Sr<sub>6</sub>TiO<sub>8</sub> (Fm-3m) was studied in DFT (PBEsol), where its volume equals 16.6 Å³/atom.